| compound | space group | case | theory | result |
|---|---|---|---|---|
| Cu2MnHfS4 | I-42m, #121 | -1% biaxial strain in the (010) plane | HSE06 | unit cell dimension a 7.793 Å; b 7.949 Å; c-axis length 10.64 Å; density ρ 4.924 g/cm³; average nearest-neighbour interatomic distance 2.356 Å; shortest center-to-vertex distance in the Hf coordination polyhedron 2.399 Å |
| AlGeTe3 | P-31m, #162 | - | r²SCAN+D3(BJ) | unit cell dimension a 6.925 Å; c-axis length 7.161 Å; density ρ 5.388 g/cm³; average nearest-neighbour interatomic distance 2.590 Å |